compound; space group; case; method; remark; result
As2CsSe3; No. 62; selenium vacancy, 8d site (0.12, 0.51, 0.34); r2SCAN+rVV10 with HSE06 band edges; further charges may be stable; emission width at 300 K (electron capture at charge +1) 0.46 eV
(001)-oriented KP surface; No. 19; top layer K, then P, from the bulk band edges; r2SCAN+rVV10; The ionisation energy lies outside the usual range, so it may be wrong; ionization energy 1.63 eV
(11-20)-oriented ordered Cd0.5Zn0.5Se surface; No. 156; top layer CdZnSe2, then CdZnSe2; r2SCAN+rVV10; -; surface energy 0.41 J/m²
InTi4N3; P63/mmc; (10-10) surface, ending in In (out of InTi2N2) over 2 Ti (out of Ti4N2), 2 N (out of InTi2N2), InTi2 (out of InTi2N2), Ti2N2 (out of Ti4N2), Ti2N2 (out of InTi2N2) and InTi2N2; DFT (r2SCAN); -; outer atoms move out from slab middle (In) 0.15 Å